Calculated properties

nitrogen on the oxygen site near the interface of a-HfO2 on a-InGaZn4O7, 0.7 Å into the amorphous HfO2 from interface 2, at a site bonded to 3 Hf / HSE06 (remark: one site in one model; the defect moves or rebonds away from this site; not converged with the cell's size; its depth differs with its charge; this method missed its lab check) / defect level (+4/-1) above EV of a-InGaZn4O7 2.32 eV / depth of the (+4/-1) defect level below the conduction band edge of amorphous InGaZn4O7 0.15 eV / defect level (+4/-1) above EV of a-HfO2 2.32 eV / depth of the (+4/-1) defect level below the conduction band edge of amorphous HfO2 3.24 eV
nitrogen on the oxygen site with added hydrogen near the interface of a-Al2O3 on a-InGaZn4O7, 2.2 Å into the amorphous InGaZn4O7 from interface 1 / HSE06 (remark: one site in one model; the passivant doesn't stay bonded at the defect; includes a wider rearrangement of the stack; its depth differs with its charge; this method missed its lab check) / defect level (+5/+1) above EV of a-InGaZn4O7 1.31 eV / defect level (+5/0) above EV of a-InGaZn4O7 1.30 eV